Simulation summary

HSE06-D3(BJ)//r2SCAN+rVV10 with a ωB97M-V cluster correction run on (0001) surface of β-Si3N4 covered with NH2 (6.0 nm⁻²) and NH (6.0 nm⁻²), reaction Si-N-H* + AlMe3 → Si-N-AlMe2* + CH4 (next cycle's ligand exchange; following N-H* + SiCl4 → N-SiCl3* + HCl and then N-SiCl3* + NH3 → N-SiCl2(NH2)* + HCl and then N-SiCl2(NH2)* + NH3 → N-SiCl(NH2)2* + HCl and then N-SiCl(NH2)2* + NH3 → N-Si(NH2)3* + HCl; the grafted Si is bonded to one NH of the surface), lateral cell size 1.50 nm² (remark: r2SCAN+rVV10 missed its lab check on barriers) finished: E_a (from the adsorbed state) = 1.40 eV, transition-state energy relative to the separated reactants = -0.18 eV, reverse barrier height measured from the adsorbed product state = 2.00 eV